Calculated properties

α-cristobalite SiO2(101) with 4.9 single silanols per nm², reaction O-Mn(C5H5)* + N2H4 → O-Mn(NHNH2)* + CpH (co-reactant's ligand exchange; following O-H* + MnCp2 → O-Mn(C5H5)* + CpH; the grafted Mn is bonded to one O and one OH of the surface), 1.63 nm² cell by transition-state theory on rev-vdW-DF2//r2SCAN+rVV10 (remark: r2SCAN+rVV10 missed its lab check on barriers; the products lie above the transition state; the reference surface isn't in its lowest form) → log10 of the surface reaction rate constant in s⁻¹, starting from the adsorbed state, at 300 °C 5.5, log10 of the surface reaction rate constant in s⁻¹, starting from the adsorbed state, at 400 °C 6.5
amorphous multicomponent oxide with In, Ga and Zn cations in a mole ratio of 2:1:1, In atom (with a share of the trapped electrons; neighbours O at 2.10, 2.14, 2.23 and 2.36 Å; nearest metal In at 2.86 Å; 3.39 Å from the defect) at interstitial H (charge -1; as a hydroxyl; nearest metals Zn at 2.6 Å, Ga at 2.7 Å, In at 2.7 Å, In at 2.7 Å and Zn at 3.1 Å) by LAK ΔSCF on r2SCAN geometries (remark: not checked against measurements; a learned potential made the glass; it may ionize in a larger cell; metals trap two of the electrons, and in HSE06 such forms are almost never as stable as charge +1; without the cell's charged background, about 0.2 eV higher per unit of positive charge) → XPS chemical shift ΔE_b of the In 3d level relative to its mean in the defect-free film -0.76 eV
free-standing wz-AlN(0001) (bulk space group P6_3mc, thickness of 7 cation layers), 2×2 cell, with 3 × (OH⁻ added on the positive face and H⁺ added on the negative face), doped with 1 La for Al per 33 Å² cell, dopants in the outermost cation layer at the polarization's positive face by r2SCAN+rVV10 (remark: not checked against measurements; includes a lasting rearrangement of the host) → mean Δ bond vector, doped vs undoped, cation layer 7 from the positive end of the polarization 0.00 Å
regular Si-O bond near the interface of HfO2/SiO2 on Si0.75Ge0.25(001) strained to Si, 0.5 Å into the amorphous SiO2 from interface 1, the upper (001) face of Si0.75Ge0.25 against SiO2, total charge 0, reaction: Si-O + H2O → Si-OH + H-O by HSE06 hybrid DFT (remark: one path at one site in one model; the molecule starts bonded to another atom; may include a change elsewhere in the stack; the end differs between HSE06 and r2SCAN; not checked against measurements) → energy of reaction (final minus initial state) 1.71 eV
monoclinic HfO2 (P21/c), Rh on Hf's site, charge 0, spin 1/2, about C1 symmetry, nucleus: Rh with 6 O at 1.91 to 2.17 Å, part of the defect and with the most spin by r2SCAN on HSE06 geometries (remark: transition-metal guests' couplings missed their lab check; the orbital term is left out, and may be large) → Fermi contact hyperfine coupling of ¹⁰³Rh 42.1 MHz, anisotropic ¹⁰³Rh hyperfine constant b (A∥ = a + 2b) 17.6 MHz
amorphous In-Ga-Zn oxide (In:Ga:Zn = 1:4:1), Ga atom (bonded to 6 O; to 5 O without the defect; 2.50 Å from the defect) at interstitial H (charge -1; as a hydroxyl; nearest metals In at 2.4 Å, Ga at 2.5 Å, Ga at 2.7 Å, In at 2.8 Å and In at 2.8 Å) by r2SCAN meta-GGA (remark: not checked against measurements; a learned potential made the glass; metals trap two of the electrons, and in HSE06 such forms are almost never as stable as charge +1; includes a lasting rearrangement of the glass; without the cell's charged background, about 0.2 eV higher per unit of positive charge; with the core hole its sign may differ) → initial-state gallium 1s core-electron binding energy minus its mean value in the film without defects 0.51 eV, initial-state contribution to the Ga 1s binding energy shift, referenced to the same atom with no defect present -0.10 eV
monoclinic-phase (001) HfO2 on top of a-SiO2, O atom (bonded to 2 Hf at 1.90 to 1.92 Å with an angle of 141°; 2.7 Å from the defect's centre; 0.7 Å into the monoclinic HfO2 from the interface) at an O vacancy (charge 0; 3.4 Å into the monoclinic HfO2 from the interface) in a stack by r2SCAN ΔSCF on HSE06 geometries (remark: atoms' shifts narrowly missed their lab check; one small model of the interface) → change in the same atom's O 1s binding energy on introducing the defect -0.04 eV
TaH(NH2)Cp2 adsorbed on N-terminated ε-TaN(10-11) by rev-vdW-DF2 (remark: an adsorbate's ring lies on the surface, and has nearly left its metal) → q_ads (Bader) -1.01 e, ΔΦ_ads at an area of 1.96 nm² per adsorbate -0.66 eV, ω_max of the adsorbate (harmonic) 3396 cm⁻¹
hexagonal Ga1 N1 (P63mc), interstitial O atom at a perfect basal ⟨a⟩ screw dislocation, Burgers vector 1/3⟨11-20⟩, line along ⟨11-20⟩, core structure: shuffle set, in the middle of a six-membered ring, one defect per 12.7 Å of line by HSE06 on r2SCAN geometries (remark: the same calculation in r2SCAN missed its lab check in Si; the core shifts or is rebuilt, so it depends on the defects' spacing) → dislocation binding energy for a Fermi level 0.16 eV above the valence band maximum, positive if attractive 2.54 eV, dislocation binding energy for a Fermi level 2.98 eV above the valence band maximum, positive if attractive 3.47 eV
β-Si3N4 (P63/m), interstitial P, charge +2, 1 unpaired electron, no free-carrier scattering, 1e20 defects/cm³, averaged over directions by HSE06 (partly with r2SCAN force constants) + T-matrix and Boltzmann transport (remark: the same calculation in r2SCAN missed its lab check on dopants that give free carriers; the defect's scattering is probably a little low; leaves out scattering by the defect's spin or reorientation; this method makes the pure crystal's conductivity far too high) → lattice thermal conductivity κ_L at room temperature with the defect modeled as a massless force-constant perturbation 125 W/(m K)
reaction Al(CH3)(Cp)* → Al(Cp)* + CH3* on Al-terminated NiAl(100) by optB88-vdW//rev-vdW-DF2 (remark: the same calculation in rev-vdW-DF2 missed its lab check; an adsorbate's ring lies on the surface, and has nearly left its metal; the saddle is mainly another motion than the bond's breaking) → E_a from the adsorbed reactant 0.64 eV
cubic C1 Hf1 (Fm-3m), F at a vacancy trap on the Hf sublattice, F next to 5 Hf and 1 C, host C displaced off the lattice sites by r2SCAN meta-GGA (remark: rough, from a coarse k-mesh) → relaxation volume 2.7 Å^3